Simulation summary

low-density non-crystalline InGaZnO4 (mass density 5.24 g/cm³), O atom (bonded to 2 Ga and 1 Zn at 1.86 to 1.97 Å), defect-free, melt-quenched sample 1
functional: r²SCAN with semicore states
remark: such values missed their lab check; a learned potential made the glass
NQCC C_Q for ¹⁷O: 5.26 MHz